Simulation summary

compound, symmetry, case, method, result, experiment
BaPbHf₂O₆, "P4/mmm, tetragonal", under an applied pressure of 2.5 GPa, PBEsol, a-axis lattice constant 4.120 Å; c 8.235 Å; crystallographic density Dx 9.475 g/cm^3; average nearest-neighbor distance 2.226 Å; shortest bond length from Pb to its first coordination sphere 2.909 Å; longest Pb bond length in the first coordination shell 2.913 Å, -
WSSe, "P3m1, trigonal", -, GFN1-xTB (tight binding), electron band mass 0.83 m0, -
CsCl-type lithium bromide, -, -, SevenNet-0+D3(BJ) (machine-learned potential), ΔE relative to the B1 phase 241.8 meV per atom, -
10H-ZnS, P63mc, -, MACE-MPA-0 (machine-learned potential), E_f -0.82 eV/atom, "ZnS (sphalerite, F-43m): formation enthalpy = -202.92 kJ/mol, or -1.0516 eV/atom (298.15 K)"